First-principles data

Formula; Symmetry; Case; Theory; Remark; Result
molybdenum sulfide selenide; P-6m2; conduction electrons; r2SCAN + SOC; The undoped crystal's own electrons and holes change the coefficient by 10 μV/K or more up to 10¹⁸ per cm³ at 600 K and up to 10¹⁹ at 900 K, and the second set's often at heavier doping and lower temperature too. Those values hang on the gap, and on giving electrons and holes the same relaxation time. r2SCAN usually makes a gap too narrow. HSE06 gives these bands a gap of 0.97 eV; "Seebeck coefficient (1e+18 cm⁻³ doping, 600 K) -550 μV/K; Seebeck coefficient (1e+19 cm⁻³ doping, 600 K) -397 μV/K; Seebeck coefficient (1e+20 cm⁻³ doping, 600 K) -200 μV/K; Seebeck coefficient (1e+21 cm⁻³ doping, 600 K) -56 μV/K"
Zn3BeSe4; P-43m; -; r²SCAN; -; "vibrational free energy at 50 K 35 meV/atom; vibrational free energy at 100 K 31 meV/atom; vibrational free energy at 200 K 13 meV/atom; vibrational free energy at 298 K -16 meV/atom; vibrational free energy at 600 K -146 meV/atom; vibrational free energy at 1000 K -377 meV/atom"
hexalithium uranate; R-3m; evaluated at temperature T = 300 K; r²SCAN; -; "median mean free path of heat carriers 55 nm; median group velocity of heat-carrying phonons 3.2 km/s; median τ of heat-carrying phonons 16 ps"
Cr2ZnSe2S2; F-43m; evaluated at temperature T = 300 K; r²SCAN; -; "phononic part of the thermal conductivity 13 W/(m·K); isotope-pure lattice thermal conductivity (LTC) 14 W/(m·K); lattice thermal conductivity κL for 100 nm grains 5.0 W/(m·K); lattice component of thermal diffusivity 6.9 mm²/s; constant-volume heat capacity 1.95 MJ/(m³ K); heat-capacity-weighted anharmonic linewidth (% of frequency) 0.72"
ordered W0.75Mo0.25S2; P-6m2; conduction electrons; r2SCAN + SOC; The undoped crystal's own electrons and holes change the coefficient by 10 μV/K or more up to 10¹⁸ per cm³ at 900 K, and the second set's often at heavier doping and lower temperature too. Those values hang on the gap, and on giving electrons and holes the same relaxation time. r2SCAN usually makes a gap too narrow; "Seebeck coefficient (1e+18 cm⁻³ doping, 900 K) -547 μV/K; Seebeck coefficient (1e+19 cm⁻³ doping, 900 K) -504 μV/K; Seebeck coefficient (1e+20 cm⁻³ doping, 900 K) -314 μV/K; Seebeck coefficient (1e+21 cm⁻³ doping, 900 K) -147 μV/K"
SnAg2Te2S; Cmc21; -; HSE06 + SOC; -; "σc/τ (undoped, 300 K) 0.00016 ×10¹⁸ per Ω m s; σc/τ (undoped, 600 K) 0.057 ×10¹⁸ per Ω m s; σc/τ (undoped, 900 K) 0.44 ×10¹⁸ per Ω m s"
tin(II) phenylphosphonate; Cc; -; r2SCAN+rVV10 and r2SCAN; -; "position of the strongest infrared absorption band 1045 cm^-1; absolute infrared intensity of the most intense band 744 km/mol; sum of IR intensities 4731 km/mol; maximum polar LO phonon wavenumber 3185 cm^-1"
VCr3AlS8; R3m; -; r²SCAN; -; "root-mean-square displacement of Al along one axis at 298 K 0.080 Å; root-mean-square displacement of Cr along one axis at 298 K 0.079 Å; root-mean-square displacement of V along one axis at 298 K 0.088 Å; root-mean-square displacement of S along one axis at 298 K 0.082 Å"